CHGNet 0.3.0 (machine-learned potential) predicts that tetragonal Ruddlesden-Popper Sr3Hf2O7 in I4/mmm has a volume per atom of 15.0 Å³ per atom.
GGA-PBE predicts that CrO12TaV4 in Cmmm, No. 65 has a ρ of 5.600 g/cm^3, an average nearest-neighbor distance of 1.918 Å, a lattice parameter along the a axis of 6.475 Å, a b lattice parameter of 6.537 Å, a c of 8.810 Å and a mean bond length between the Cr site and its 6 nearest neighbours of 1.971 Å.
r²SCAN gives PdPtSi4Ti2 in Pm, No. 6 (at 2.5 GPa) an average DOS within approximately ±0.2 eV of the Fermi level of 0.370 states/eV per atom.
SevenNet-l3i5 (machine-learned potential) predicts that CoRu2Sn in Pm-3m, No. 221 has a bulk elastic modulus of 206 GPa.